Calculations on V3WTi2C6 (P-3m1) with DFT-PBEsol yield a lowest optical phonon at the zone centre (negative if imaginary) of 87.98 cm⁻¹. With DFT-PBEsol, we obtain for ordered BaIrAl3.5Ga0.5 (P2/m, no. 10) a lowest optical phonon at the zone centre (negative if imaginary) of 72.21 cm⁻¹. With HSE06+D3(BJ), we obtain for C22H2F10O2Se3 (P-1, no. 2) (remark: doubtful: the cell isn't fully relaxed) a lowest optical phonon at the zone centre (negative if imaginary) of 17.80 cm⁻¹. With PET-MAD-S 1.6+D3(BJ) (machine-learned potential), we obtain for ordered Bi2S0.5Se0.5Te2 (Cm, no. 8) a lowest optical phonon at the zone centre (negative if imaginary) of 32.64 cm⁻¹. With DFT-PBEsol, we obtain for ordered Hf1.5Ti0.5O (C2/m, no. 12) a lowest optical phonon at the zone centre (negative if imaginary) of 108.0 cm⁻¹. With PET-MAD-S 1.6+D3(BJ) (machine-learned potential), we obtain for Al2HgPo4 (I-4, no. 82) a lowest optical phonon at the zone centre (negative if imaginary) of 30.94 cm⁻¹. With rVV10, we obtain for C6H9FO4 (P212121) (at 4 GPa) a lowest optical phonon at the zone centre (negative if imaginary) of 51.59 cm⁻¹. With PET-OMat-S (machine-learned potential), we obtain for Al5PdCo2Ir2 (C2/m, no. 12) a lowest optical phonon at the zone centre (negative if imaginary) of 112.8 cm⁻¹. Calculations on NiPtCoFe3 (P4mm, no. 99) with PET-OMat-S (machine-learned potential) yield a lowest optical phonon at the zone centre (negative if imaginary) of 100.5 cm⁻¹. With SevenNet-0 (machine-learned potential), we obtain for Mn5HgS4Se2 (P3m1) a lowest optical phonon at the zone centre (negative if imaginary) of 11.96 cm⁻¹. Calculations on C8H6IN (P-1) with PET-OMAD-S+D3(BJ) (machine-learned potential) yield a lowest optical phonon at the zone centre (negative if imaginary) of 26.53 cm⁻¹. Calculations on AlPt2 (P63/mmc, no. 194) with DFT-HSE06 yield a lowest optical phonon at the zone centre (negative if imaginary) of 63.34 cm⁻¹. With MACE-MPA-0 (machine-learned potential), we obtain for SnCuCl3 (Pm, no. 6) a lowest optical phonon at the zone centre (negative if imaginary) of 16.60 cm⁻¹. Calculations on ZrGeO4 (I-4m2, no. 119) with DFT-PBEsol yield a lowest optical phonon at the zone centre (negative if imaginary) of 153.0 cm⁻¹, a mean electronic relative permittivity of 4.448, a long-wavelength refractive index (mean over directions) of 2.109 and a birefringence (extraordinary less ordinary index) of 0.020. With PET-OMat-S (machine-learned potential), we obtain for In3MgBa4 (R-3m, no. 166) a lowest optical phonon at the zone centre (negative if imaginary) of 42.10 cm⁻¹. Calculations on C6H22Br4N2Sn (P-1) with rVV10 yield a lowest optical phonon at the zone centre (negative if imaginary) of 36.26 cm⁻¹. Calculations on Ru2ReY2 (Immm, no. 71) with DFT-PBEsol yield a lowest optical phonon at the zone centre (negative if imaginary) of 105.1 cm⁻¹. Calculations on Zr2Ge (P4/nmm, no. 129) with DFT-PBEsol yield a lowest optical phonon at the zone centre (negative if imaginary) of 107.6 cm⁻¹. Calculations on CoAlNb (P63/mmc, no. 194) with SevenNet-l3i5 (machine-learned potential) yield a lowest optical phonon at the zone centre (negative if imaginary) of -41.67 cm⁻¹. With MACE-MPA-0 (machine-learned potential), we obtain for Pt2Fe3 (P-3m1, no. 164) a lowest optical phonon at the zone centre (negative if imaginary) of 70.39 cm⁻¹. Calculations on Hf3ZrO8 (I-42m) (+1% biaxial strain in the (001) plane) with DFT-r2SCAN yield a lowest optical phonon at the zone centre (negative if imaginary) of 36.16 cm⁻¹, a mean electronic relative permittivity of 4.826, a long-wavelength refractive index (mean over directions) of 2.197 and a birefringence (extraordinary less ordinary index) of -0.135. With PET-MAD-S 1.6 (machine-learned potential), we obtain for LiCsGeF6 (P312, no. 149) a lowest optical phonon at the zone centre (negative if imaginary) of 53.60 cm⁻¹. With PET-MAD-S 1.6+D3(BJ) (machine-learned potential), we obtain for Hg4Cd2S3Se3 (P3m1, no. 156) a lowest optical phonon at the zone centre (negative if imaginary) of 16.17 cm⁻¹. With SevenNet-l3i5 (machine-learned potential), we obtain for Al4NP2As (Pmm2) a lowest optical phonon at the zone centre (negative if imaginary) of 100.2 cm⁻¹. Calculations on Ca2LuPd7P3 (I-4m2) with DFT-r2SCAN yield a lowest optical phonon at the zone centre (negative if imaginary) of 57.92 cm⁻¹. With DFT-HSE06, we obtain for Sn2CuPd2Au (P3m1, no. 156) a lowest optical phonon at the zone centre (negative if imaginary) of 40.75 cm⁻¹. With MACE-MPA-0 (machine-learned potential), we obtain for RuSrBa2S6 (R-3, no. 148) a lowest optical phonon at the zone centre (negative if imaginary) of -46.42 cm⁻¹. Calculations on IrPd8 (I4/mmm) with SevenNet-0 (machine-learned potential) yield a lowest optical phonon at the zone centre (negative if imaginary) of 77.76 cm⁻¹. With PET-OMAD-S (machine-learned potential), we obtain for HgZn5Te6 (P1, no. 1) a lowest optical phonon at the zone centre (negative if imaginary) of 13.77 cm⁻¹. Calculations on Sn2Pd2Sr (P4/nmm, no. 129) with PET-MAD-S 1.6 (machine-learned potential) yield a lowest optical phonon at the zone centre (negative if imaginary) of 10.44 cm⁻¹. Calculations on AlGaHgSe3Te (P1, no. 1) with SevenNet-l3i5 (machine-learned potential) yield a lowest optical phonon at the zone centre (negative if imaginary) of 37.74 cm⁻¹. Calculations on ReLiO4 (I41cd, no. 110) with DFT-PBEsol yield a lowest optical phonon at the zone centre (negative if imaginary) of 35.70 cm⁻¹, a mean electronic relative permittivity of 2.724, a long-wavelength refractive index (mean over directions) of 1.650 and a birefringence (extraordinary less ordinary index) of -0.002.